{"formula": "H loss from adsorbed AlH(CH3)2 to give Al(CH3)2* and H* on the Al/Co termination of CoAl(110) after preadsorption of 6.6 CH3/nm²", "case": "lateral cell area: 0.91 nm²", "xc": "rev-vdW-DF2", "Al-H distance in the transition state (breaking bond) [Å]": 2.29, "magnitude of the transition state's imaginary frequency (rigid slab) [cm-1]": 399, "net Bader charge on the adsorbate in the transition state [e]": 0.11, "zero-point correction to the forward barrier [eV]": -0.02}
{"formula": "bond-breaking step that turns adsorbed AlH(CH3)Cl into adsorbed Al(CH3)Cl plus hydrogen adatom on Al/Ru-terminated RuAl(110)", "xc": "rev-vdW-DF2", "Al-H distance in the transition state (breaking bond) [Å]": 2.28, "magnitude of the transition state's imaginary frequency (rigid slab) [cm-1]": 336, "net Bader charge on the adsorbate in the transition state [e]": 0.33, "zero-point correction to the forward barrier [eV]": -0.05}
{"formula": "the reaction AlH(N(CH3)2)2* → Al(N(CH3)2)2* + H* on Al-terminated NiAl(100)", "xc": "rev-vdW-DF2", "Al-H distance in the transition state (breaking bond) [Å]": 3.35, "magnitude of the transition state's imaginary frequency (rigid slab) [cm-1]": 401, "zero-point correction to the forward barrier [eV]": -0.04}
{"formula": "AlHCl(ads) → AlCl(ads) + H(ads) on Al-terminated Ni2Al3(10-11)", "xc": "rev-vdW-DF2", "Al-H distance in the transition state (breaking bond) [Å]": 3.00, "magnitude of the transition state's imaginary frequency (rigid slab) [cm-1]": 288, "zero-point correction to the forward barrier [eV]": -0.05}
{"formula": "AlH2(ads) → AlH(ads) + H(ads) on Al/Cu-terminated η2-CuAl(001) in the b < c < a axis setting", "xc": "rev-vdW-DF2", "Al-H distance in the transition state (breaking bond) [Å]": 2.54, "magnitude of the transition state's imaginary frequency (rigid slab) [cm-1]": 473, "net Bader charge on the adsorbate in the transition state [e]": -0.47, "zero-point correction to the forward barrier [eV]": -0.05}